DFT results

* copper (Fm-3m), periodically ordered alloy containing 1 P_Cu per 16 Cu lattice sites, neutral Cu15P cell of symmetry Im-3m: GGA-PBEsol average cell edge a reduced to the host unit cell 3.568 Å